{"compound": "cubic V3CuN", "space_group": "Pm-3m", "system": "on the lattice of Co3CuN", "method": "r2SCAN meta-GGA", "lowest q = 0 optical phonon frequency ν_opt (minus sign if imaginary) [cm^-1]": 202.5}
{"compound": "orthorhombic Hg4ZnSe2Te3", "space_group": "Imm2", "method": "PET-OMat-S (machine-learned potential)", "lowest q = 0 optical phonon frequency ν_opt (minus sign if imaginary) [cm^-1]": 17.55}
{"compound": "orthorhombic SiSSe", "space_group": "Ima2", "system": "+2% biaxial strain in the (010) plane", "method": "PBEsol+D3", "remark": "doubtful: it relaxed to a cell whose proportions differ from the given one's by over 8%", "lowest q = 0 optical phonon frequency ν_opt (minus sign if imaginary) [cm^-1]": 69.25}
{"compound": "wakefieldite (YVO4)", "method": "DFT (PBEsol)", "bulk modulus B [GPa]": 138, "lab value": "bulk modulus = 138 GPa"}
{"compound": "KLi2As", "space_group": "R3m", "method": "RPA@r2SCAN", "formation enthalpy [eV per atom]": -0.69}
{"compound": "BeZn4S5", "space_group": "I-4m2", "system": "+2.4% biaxial strain in the (001) plane", "method": "r2SCAN meta-GGA", "lattice parameter a [Å]": 3.816, "cell length c [Å]": 25.91, "volumetric mass density [g/cc]": 3.793, "nearest-neighbor distance averaged over all atoms [Å]": 2.293, "smallest first-neighbour distance of beryllium [Å]": 2.196, "longest center-to-vertex distance in the Be coordination polyhedron [Å]": 2.196}
{"compound": "orthorhombic Co3Al2Ge2", "space_group": "Immm", "method": "PET-OMat-S (machine-learned potential)", "volume [Å^3/atom]": 13.1}
{"compound": "trigonal CaCo2O6", "space_group": "P-31m", "system": "+0.75% uniaxial strain along [11-20]", "method": "HSE06 hybrid DFT", "remark": "doubtful: the cells may be in different spin or electronic states, so their differences needn't come from the stated change", "DOS near EF (about ±0.2 eV) [states/eV per atom]": 0.112, "maximum local spin moment [μ_B]": 0.913, "ΔE vs. the undeformed cell [meV atom⁻¹]": -1.121, "σ (uniaxial, tension positive) [GPa]": 1.169}
{"compound": "monoclinic Sn6S5Te", "space_group": "C2/m", "method": "SCAN", "remark": "doubtful: it includes the strain energy of another functional's geometry", "formation enthalpy [eV per atom]": -0.34}
{"compound": "cubic Mg2HgPb", "space_group": "Fm-3m", "method": "DFT-LDA", "speed of sound (longitudinal, polycrystalline) [km s⁻¹]": 2.966, "transverse wave speed cT in a polycrystalline solid [km s⁻¹]": 1.391, "ΘD (elastic) [K]": 166.8}
{"compound": "Au2SiSe3", "space_group": "Cmc21", "method": "DD-r2SCANH", "theoretical minimum direct energy gap [eV]": 2.696}
{"compound": "Cu2CoSiS4", "space_group": "I-42m", "method": "r2SCAN meta-GGA", "remark": "not the ground state", "lowest q = 0 optical phonon frequency ν_opt (minus sign if imaginary) [cm^-1]": 92.48}
{"compound": "rhombohedral In2Ga2Al3As7", "space_group": "R3m", "method": "DFT-LDA", "theoretical minimum direct energy gap [eV]": 0.153}
{"compound": "orthorhombic ZrS2", "space_group": "Cmc21", "method": "r2SCAN+D3(BJ)", "volume [Å^3/atom]": 23.0}
{"compound": "tetragonal SrPdZn3", "space_group": "I4mm", "method": "DFT (PBEsol)", "formation enthalpy [eV per atom]": -0.35}
{"compound": "trigonal In2Al2AsBi3", "space_group": "P3m1", "method": "PBEsol+SOC", "formation enthalpy [eV per atom]": 0.05}